Simulation summary

reaction Al(EtCp)I* → Al(EtCp)* + I* on Al-terminated NiAl(100) by rev-vdW-DF2 (remark: close to its periodic image, so may depend on the cell's size) => Al-I bond length in the transition state (breaking bond) 3.36 Å, TS imaginary mode frequency with a frozen slab (absolute value) 19 cm^-1, total net Bader charge of the adsorbed species in the TS geometry -3.16 e, ΔE$_{ZPE}$‡ for the forward reaction -0.02 eV